Formula; Symmetry; Method; Remark; Energy relative to the P-3m1 structure [meV/atom]
orthorhombic tristrontium diarsenide; Fdd2; HSE06; doubtful: it includes the strain energy of another functional's geometry; 67.26